Calculated properties

θ-tantalum nitride (P-6m2, No. 187) by PBEsol + Boltzmann transport (remark: the same calculation in r2SCAN missed its lab check) => phonon-limited resistivity at 295 K (along a) 23.2 μΩ cm, phonon-limited resistivity at 295 K (along c) 33.2 μΩ cm, phonon-limited resistivity at 295 K (averaged over directions) 25.8 μΩ cm
D019 Al3Y (P6_3/mmc, No. 194) by RPBE + Boltzmann transport (remark: the same calculation in r2SCAN missed its lab check) => phonon-limited resistivity at 295 K (along a) 25.8 μΩ cm, phonon-limited resistivity at 295 K (along c) 10.9 μΩ cm, phonon-limited resistivity at 295 K (averaged over directions) 17.7 μΩ cm
L12 ScIn3 by RPBE + Boltzmann transport with electron-phonon scattering (remark: the same calculation in r2SCAN missed its lab check) => phonon-limited resistivity at 295 K 17.5 μΩ cm, electron mean free path at 295 K, as ρλ over the phonon-limited resistivity 6.39 nm
Mo3B2 (P4/mbm, No. 127) by RPBE + Boltzmann transport (remark: the same calculation in r2SCAN missed its lab check) => phonon-limited resistivity at 295 K (along a) 20.3 μΩ cm, phonon-limited resistivity at 295 K (along c) 31.5 μΩ cm, phonon-limited resistivity at 295 K (averaged over directions) 23.1 μΩ cm